According to r2SCAN, chalcopyrite MgSnP2 (at T = 300 K) has an a-axis phonon thermal conductivity κph of 18 W/m-K, a lattice thermal conductivity along the b axis of 18 W/m-K and a κph ∥ c of 22 W/m-K.

According to r2SCAN with spin–orbit coupling, p-type carriers in cubic barium zirconate has a maximum PF/τ at 300 K of 34 ×10¹⁰ W/(m K² s), a maximum PF/τ at 600 K of 67 ×10¹⁰ W/(m K² s) and a maximum PF/τ at 900 K of 93 ×10¹⁰ W/(m K² s).